First-principles data

- underdense amorphous InGaZnO4 of density 4.75 g/cm³, In atom (bonded to 5 O; to 4 O without the defect; 2.97 Å from the defect) at an O vacancy (charge +2; the missing O was bonded to 1 In and 1 Ga; nearest metals In at 2.4 Å, Ga at 2.5 Å, In at 3.0 Å, Ga at 3.3 Å and Zn at 3.3 Å): HSE06 on r2SCAN geometries (remark: such values missed their lab check, which had only other elements; a learned potential made the glass; includes a lasting rearrangement of the glass) C_Q (e²qQ/h) of ¹¹⁵In -275 MHz